Simulation summary

According to r2SCAN molecular dynamics, one impact of a neutral 25 eV He atom on Si(100)-(2×1), with one Cl on each dimer atom (incident along the normal, aimed at a point 0.1 Å from the highest Si atom, on a line that passes 0.75 Å from Cl 1.9 Å above the top and 0.10 Å from Si at the top, slab at 0 K, depths below the host's highest atom, negative above it) (remark: one trajectory, not a mean) has a kinetic energy (KE) of the bombarding particle after 13.4 fs of 16.99 eV, a kinetic energy (KE) of the bombarding particle after 15.9 fs of 9.66 eV, a kinetic energy (KE) of the bombarding particle after 26.3 fs of 10.38 eV, a kinetic energy (KE) of the bombarding particle after 29.4 fs of 0.61 eV, a kinetic energy (KE) of the bombarding particle after 38.7 fs of 9.30 eV and a kinetic energy (KE) of the bombarding particle after 49.1 fs of 7.42 eV.
According to r2SCAN molecular dynamics, one impact of a neutral 15 eV Ar atom on Mo(110), with half a layer of O in threefold hollows (2×1) (incident along the normal, aimed at a point 0.1 Å from the highest atom, which is O, on a line that passes 0.10 Å from O 1.1 Å above the top and 1.65 Å from Mo at the top, slab at 0 K, depths below the host's highest atom, negative above it) (remark: one trajectory, not a mean) has a kinetic energy (KE) of the bombarding particle after 1.3 fs of 15.02 eV, a kinetic energy (KE) of the bombarding particle after 8.9 fs of 14.87 eV, a kinetic energy (KE) of the bombarding particle after 16.7 fs of 13.37 eV, a kinetic energy (KE) of the bombarding particle after 25.7 fs of 6.30 eV, a kinetic energy (KE) of the bombarding particle after 27.9 fs of 4.37 eV and a kinetic energy (KE) of the bombarding particle after 55.3 fs of 0.16 eV.